Simulation summary

Calculations on Hf2NbB2 (P4/mbm, No. 127) with DFT (r2SCAN) yield an imaginary part of the dielectric constant due to interband transitions at 3 eV of 12 and an imaginary part of the dielectric constant due to interband transitions at 5 eV of 9.6.

With DFT (r2SCAN), we obtain for NbCrGaC (P-3m1, No. 164) a real part of the dielectric function at 633 nm of 8.0 and an optical dielectric constant (imaginary part, 633 nm) of 21.

With DFT (r2SCAN), we obtain for SrNiPdSn2 (I-4m2) a real part of the dielectric function at 633 nm of 1.5 and an optical dielectric constant (imaginary part, 633 nm) of 10.

Calculations on Cs3Pu2ZrSe6 (C2/m) with r2SCAN+rVV10 yield a Cs 5p PDOS per atom integrated over occupied states of 5.9, a centre of gravity of the occupied Cs 5p states with respect to the Fermi energy of -10.25 eV, a Pu 6d PDOS per atom integrated over occupied states of 1.9, a Pu 5f PDOS per atom integrated over occupied states of 5.5, a centre of gravity of the occupied Pu 5f states with respect to the Fermi energy of -0.99 eV and a Zr 4d PDOS per atom integrated over occupied states of 2.6.

Calculations on Cs2NiBr5 (I4mm, No. 107) with r2SCAN+U+rVV10 shifted to the HSE06 gap yield a no(589 nm) of 1.24 and a refractive index along the c axis at 589 nm of 1.61.

Calculations on Tl3Pb2TaS6 (C2/m, No. 12) with r2SCAN+rVV10 yield an electron effective mass along a direction 4° from [100] of 1.0 m_e, a me*[010] of 1.1 m_e and an electron m* at 4° relative to the a–b plane normal of 2.2 m_e.

With r2SCAN+U shifted to the HSE06 gap, we obtain for MnTe2O5 (P42/nbc) a direct optical absorption onset E_onset at 1 μm⁻¹ of 4.19 eV, a calculated absorption onset relative to the band gap of 1.00 eV, a direct optical absorption onset E_onset at 10 μm⁻¹ of 4.93 eV, an absorption coefficient at 589 nm from direct transitions of 0.00 per μm and a η_max of an ideal 0.5 μm thick solar cell (direct transitions only) of 0.1 %.

With DFT (r2SCAN), we obtain for CsTlRuF6 (Imm2, No. 44) a mean Cs Bader volume of 37.4 Å3, a mean Tl Bader volume of 32.0 Å3, a mean Ru Bader volume of 10.6 Å3 and a mean F Bader volume of 16.3 Å3.

With r2SCAN+SOC, we obtain for LaAgW2O8 (P-1) a SOC-induced valence-band spin splitting of 0.00 meV, a valence-band spin-splitting coefficient α of 0.00 eV Å, a SOC-induced conduction-band spin splitting of 0.00 meV and a spin-splitting coefficient αCB of 0.00 eV Å.

With DFT (r2SCAN), we obtain for YPdCu (Cmcm) a real part of the dielectric function at 633 nm of -5.1 and an optical dielectric constant (imaginary part, 633 nm) of 13.

Calculations on PbIn2NpCl8 (P2/m, No. 10) with hybrid DFT (HSE06) yield a calculated band gap Eg of 1.7 eV.

Calculations on Ag3SnCl2F6 (C2/m) with DFT (r2SCAN) yield a ΔEf of -1.7 eV per atom.